DFT results

Y2Co3Al [R-3m] by HSE06 hybrid DFT (remark: without LO-TO splitting) → top optical phonon 379 cm-1
Zr-Ag-Zn compound ZrAgZn [P-6m2, #187] by r2SCAN-L → density of states within about 0.2 eV of the Fermi level 0.581 states/eV per atom, mean Fermi velocity 3.987 10⁵ m/s
yttrium nickel cadmium silicide YNiCdSi2 [I-4m2, #119] by HSE06 hybrid DFT → density of states within about 0.2 eV of the Fermi level 0.189 states/eV per atom, shear modulus (Hill average) 62.10 GPa, Young's modulus (Hill average) 157.1 GPa, elastic constant C11 173.0 GPa, elastic constant C12 75.76 GPa, elastic constant C13 76.00 GPa
SnGe4 [C2/m] by GFN1-xTB (tight binding) → volume 25.7 Å³/atom
barium strontium magnesium phosphide BaSr3Mg2P4 [Cm, #8] by evGW@r2SCAN → theoretical band gap 2.14 eV
scandium chromium nitride Sc2CrN3 [C2/m, #12] by HSE06 hybrid DFT (remark: doubtful: the cell isn't fully relaxed) → net moment 0.00 μB/atom
gamma-AlTi, +3.6% shear strain between [001] and [110] by DFT-LDA → lowest optical phonon at the zone centre (negative if imaginary) 263.9 cm⁻¹
In2CdZn3P2N8 [P1, #1] by PET-MAD-S 1.6 (machine-learned potential) (remark: without LO-TO splitting) → top optical phonon 909 cm-1